AM05 gives CaMg2P2O8 [P-3] (remark: doubtful: it includes the strain energy of another functional's geometry) a formation energy of -2.64 eV/atom.

HSE06 gives Cu2RuPtZn [C2] a density of states within about 0.4 eV of the Fermi level of 0.551 states/eV per atom and an energy of mixing from Cu3PtZn and Ru3PtZn in the C2/c structure of 162.7 meV/atom.

AM05 predicts that Mg substituting for Sn in NiAs-type SnCu [P63/mmc] (1 in 16) has a density of states within about 0.4 eV of the Fermi level of 0.326 states/eV per atom.

r2SCAN+D3(BJ) predicts that Br_S (site 1 of 2) in 4Hb-TaS2 (1 out of 24) has a lattice constant a of 3.352 Å, a lattice constant c of 23.90 Å, a mean distance from the doped site to its 3 nearest neighbours of 2.747 Å and a change in volume per atom of 1.280 %.